Calculated properties

Formula & Space group & System & Functional & Remark & p-orbital spin population in the atom's PAW sphere [electrons] \\
\hline
HfZrO4 & Pc & Y on Hf's site next to a vacancy of O, polar orthorhombic phase, Hf and Zr in alternate (001) planes, charge 0, spin 1/2, on the O site with 2 Hf and 1 Zr at a mean 2.11 Å, about C1 symmetry, nucleus: O with 2 Zr at 2.08 to 2.19 Å, 1 Hf at 2.10 Å and 1 Y at 3.02 Å, 4.75 Å from the atom with the most spin & DFT-HSE06 & - & 0.013 \\
monoclinic ZrO$_{2}$ & P2$_{1}$/c & nearest-neighbor $\mathrm{Hf_{Zr}}$–$\mathrm{O_{i}}$ pair, charge -1, spin 1/2, about C1 symmetry, nucleus: O with 2 O at 2.04 to 2.33 Å and 3 Zr at 2.11 to 2.35 Å, part of the defect and with the most spin & DFT-HSE06 & this charge is never the stable one & 0.519 \\
monoclinic HfO2 & P21/c & Ba on Hf's site next to C on O's site, charge +1, spin 1/2, on the O site with 3 Hf at a mean 2.08 Å, about C1 symmetry, nucleus: O with 1 C at 1.42 Å and 3 Hf at 2.21 to 2.35 Å, 1.42 Å from the atom with the most spin & DFT-HSE06 & this charge is never the stable one & 0.052 \\
alpha-Al2O3 & R-3c & Ca on Al's site next to Ga on Al's site, charge 0, spin 1/2, about C1 symmetry, nucleus: O with 2 Al at 1.87 to 1.93 Å, 1 Ga at 1.93 Å and 1 Ca at 2.15 Å, 2.18 Å from the atom with the most spin & DFT-HSE06 & - & 0.315 \\